Simulation summary

Compound; Space group; System; Theory; Remark; Total magnetic moment per cell [μB]; Largest on-site spin moment [μB]
In1 N5 Sc4; R-3m; substitutional calcium impurity at the scandium site (site 2 of 2), doped with 25% calcium; LDA; doubtful; 0.336; 0.130
Ge3 N8 Sn3; R-3m; substitutional aluminum impurity at the germanium site (4-fold site), site fraction 1/6; r2SCAN; doubtful; 0.000; 0.000
L21 Co2FeSi; -; neutral iron-on-cobalt antisite, simulation box of 32 atoms; PBE; -; 42.76; 2.739
Ge2 S1 Se3; C2; substitutional vanadium impurity at the germanium site (next to 2 S and 2 Se), site fraction 1/12; r2SCAN; -; 1; 0.990
O8 Si3 Ti1; Immm; substitutional nitrogen impurity at the oxygen site (site 2 of 3), site fraction 1/24; PBE; -; 1; 0.880
Ca2 Cd1 Hg1 S4; P3m1; substitutional phosphorus impurity at the sulfur site (next to 1 Ca and 3 Cd), doped with 6.25% phosphorus; WC; -; 1; 0.727
trigonal LiNbO3; -; substitutional tungsten impurity at the niobium site, site fraction 1/8; PBEsol; doubtful; 0.278; 0.062
WMoO6; P21; Ta substituting for W, 1 in 4; r2SCAN; doubtful: the moment doesn't fit the electron count, so bands are partly filled on this k-mesh; 0.870; 0.086
Mg3 O4 Zn1; R-3m; neutral magnesium vacancy (site 1 of 2), simulation box of 32 atoms; PBEsol; -; 2.001; 0.239
Ba2 O6 Ti1 Zr1; Fm-3m; neutral oxygen vacancy, simulation box of 30 atoms; SCAN; doubtful: the moment doesn't fit the electron count, so bands are partly filled on this k-mesh; 1.607; 0.410
Al1 As5 In4; Cm; neutral indium vacancy (site 1 of 4), simulation box of 30 atoms; PBE; doubtful: the moment doesn't fit the electron count, so bands are partly filled on this k-mesh; 0.557; 0.081
GeSi4C5; I-4m2; Al substituting for Ge, 1 in 5; r2SCAN+D3(BJ); doubtful; 0.213; 0.008